First-principles data

intermetallic Fe5Pt6Mn (Cmmm) | WC | magnetic moment per atom 1.70 Bohr magnetons per atom
TiV2SnS8 (P2/m) | rVV10 | magnetic moment per atom 0.15 Bohr magnetons per atom
lithium magnesium cobalt nitride (Li2MgCoN2) (R3m) | DFT-PBEsol (remark: not the ground state) | magnetic moment per atom 0.35 Bohr magnetons per atom
TaMoFe4 (P-3m1) | TM (remark: doubtful) | magnetic moment per atom 0.54 Bohr magnetons per atom
MnH12TeO9 (R3), P = 3 GPa | DFT-r2SCAN | magnetic moment per atom 0.22 Bohr magnetons per atom
intermetallic RhCo2 (Fd-3m) | PBEsol+SOC | magnetic moment per atom 1.51 Bohr magnetons per atom
indium manganese gallium chloride (InMnGaCl6) (P312), AFM stacking of FM (10-11) layers | DFT-PBEsol | magnetic moment per atom 0.00 Bohr magnetons per atom
intermetallic TaCo2 (Fd-3m) | DFT-r2SCAN | magnetic moment per atom 1.04 Bohr magnetons per atom
nickel iron gallium nitride (Ni2FeGaN) (P4/mmm) | DFT-PBEsol | magnetic moment per atom 0.38 Bohr magnetons per atom
nickel carbodiimide (Cmcm) | DFT-r2SCAN | magnetic moment per atom 0.00 Bohr magnetons per atom
cesium manganese bromide (P6_3/mmc) | HISS (remark: not the ground state) | magnetic moment per atom 1.00 Bohr magnetons per atom
barium strontium iron oxide (Ba2SrFe3O9) (P-3m1), sheared by +0.75% between the [11-20] and [1-100] axes | DFT-HSE06 | magnetic moment per atom 0.80 Bohr magnetons per atom
cadmium cobalt fluoride (CdCoF5) (Immm) | v2-sregTM | magnetic moment per atom 0.57 Bohr magnetons per atom
intermetallic CoRh6Ni (I4/mmm) | DFT-r2SCAN (remark: doubtful) | magnetic moment per atom 0.30 Bohr magnetons per atom
intermetallic Ti5Co4Pt (P4/mmm) | DFT-r2SCAN (remark: doubtful) | magnetic moment per atom 0.36 Bohr magnetons per atom
intermetallic Co9AgCu2 (P-1) | DFT-PBEsol | magnetic moment per atom 1.24 Bohr magnetons per atom
intermetallic SrCoCuZn (R3m) | DFT-r2SCAN | magnetic moment per atom 0.39 Bohr magnetons per atom
lithium lanthanum iron oxide (LiLa2FeO6) (R-3), -1.5% axial strain in the [0001] direction | WC (remark: not the ground state) | magnetic moment per atom 0.30 Bohr magnetons per atom
francium chromium telluride (FrCrTe2) (R-3m) | DFT-PBEsol | magnetic moment per atom 0.75 Bohr magnetons per atom
iron diboride (P6/mmm), using the TaB2 cell parameters | DFT-PBEsol | magnetic moment per atom 0.98 Bohr magnetons per atom
intermetallic ScFe2Ga4 (I4/mmm), P = 2 GPa | DFT-r2SCAN | magnetic moment per atom 0.64 Bohr magnetons per atom
intermetallic Pt3Ir2Co5 (P3m1), +2.25% (0001) biaxial strain, out-of-plane dimension fixed | DFT-PBEsol | magnetic moment per atom 0.97 Bohr magnetons per atom
nickel cobalt germanide (NiCo5Ge3) (P6_3/mcm), P = 2 GPa | DFT-PBEsol | magnetic moment per atom 0.18 Bohr magnetons per atom
Mg2Al2MnS6 (C2/m) | PBEsol+SOC | magnetic moment per atom 0.45 Bohr magnetons per atom